compound & symmetry & functional & result \\
\hline
In4S & #87 & r2SCAN+rVV10 & V/N 24.2 A^3/atom \\
Bi6MoO12 & R-3 & HSE06 & calculated lowest direct bandgap 2.89 eV \\